Calculated properties

rev-vdW-DF2 run on TaSn₃Se₈ [#10] finished: average Ta-site bond length (6 nearest neighbors) = 2.616 Å
optB88-vdW run on La₂CoGa₈ [#123], -1% uniaxial strain parallel to [100] finished: DOS within ~0.4 eV of EF = 0.424 states/eV per atom
rev-vdW-DF2 run on PtAgBr₆ [#12] finished: DOS within ~0.2 eV of EF = 0.428 states/eV per atom
PBEsol+D3(BJ) run on Mg2GaBiO6 [R3] finished: cell volume per atom = 11.1 Å³/atom